Calculated properties

Compound & Symmetry & System & Method & Average lattice thermal conductivity without isotope scattering at 300 K from the Boltzmann transport equation with a machine-learned interatomic potential [W/(m·K)] & Mean relative phonon linewidth at 300 K (BTE, machine-learning potential) [%] & Relative coherence contribution to the lattice thermal conductivity at 300 K (BTE, machine-learned potential) [%] & Relative weight of the four-phonon channel in the scattering of phonons that carry heat, from MLIP-based Boltzmann transport at 300 K [%] & MLIP-BTE mean free path Λ50 at 50% thermal conductivity accumulation at 300 K [nm] \\
\hline
Cu3GaTiSe4 & P-43m & temperature: 300 & Boltzmann equation in PET-MAD, on a structure that the potential relaxed and DFT didn't & 1.40 & 3.18 & 9.36 & 9.4 & 11.9 \\